Calculated properties

[rev-vdW-DF2] Hf7ZrN8 (P-1), point defect S(N) (site 3 of 4), 1 in 16: density of states within about 0.4 eV of the Fermi level = 0.306 states/eV per atom
[rVV10] TiSn3S2Se6 (P3m1), point defect Al(Ti), 1 in 4: computed gap between filled and empty levels = 0.000 eV
[optB88-vdW] Ca3PdZn8 (C2/m) (remark: doubtful: it includes the strain energy of another functional's geometry): formation energy = -0.4 eV/atom
[HISS] Sr2Pb (Pnma): computed smallest direct gap = 0.316 eV
[r2SCAN] ZnHgBa4Cu2O8 (I4/mmm): density = 6.209 g/cm³, mean distance to the nearest neighbour = 2.111 Å, lattice constant a = 5.493 Å, lattice constant c = 18.97 Å, mean distance from Hg to its 2 nearest neighbours = 1.995 Å, mean distance from Zn to its 2 nearest neighbours = 1.762 Å
[HSE06] ScGaN2 (Cm): computed smallest direct gap = 3.007 eV
[r²SCAN+D3(BJ)-ATM] MgZn5S5Te (P3m1), neutral Zn interstitial, 48-atom cell, from the pure elements: formation energy = 2.1 eV
[LDA] NiBi2O6 (001) surface (P42/mnm), 19.5 Å film (remark: doubtful: it includes the strain energy of another functional's geometry): surface energy = 1.2 J/m2
[PBEsol] ZrRhCuIn, (110) film, about 9 Å thick, with Co for the outermost Cu: computed band gap = 0.0 eV
[BLYP] W2TiSi2C5 (P3m1), point defect Sb(Si) (site 2 of 2), 1 in 8 (remark: doubtful: it includes the strain energy of another functional's geometry): substitution energy = 3.0 eV
[r2SCAN] ZrCuAl2 (C2/m), Nb substituting for Zr (16-fold site), 1 in 9: lattice constant a = 9.114 Å, lattice constant b = 5.263 Å, lattice constant c = 8.491 Å, mean distance from the doped site to its 16 nearest neighbours = 3.054 Å, change in volume per atom = -1.020 %
[PBEsol+D3(BJ)] Rb2MgCl2Br2 (I4/mmm): computed band gap = 4.0 eV
[LDA] Cd3Hg2S3Se2 (100) surface (C2), 18.8 Å film (remark: doubtful: it includes the strain energy of another functional's geometry): surface energy = 0.7 J/m2
[LDA] Hf2As (P4/nmm): volume = 18 Å³/atom
[r2SCAN] Mo2Ga2C (P63/mmc), point defect As(Ga), 1 in 16: density of states within about 0.4 eV of the Fermi level = 0.384 states/eV per atom
[HSE06+SOC] Cs3CdBr5 (I4/mcm), point defect Ga(Cd), 1 in 4: computed widest gap near the Fermi level = 2.143 eV, computed gap between filled and empty levels = 1.124 eV, net spin moment of the cell = 0.997 μB, largest spin moment on one atom = 0.341 μB, largest orbital moment on one atom, in size = 0.004 μB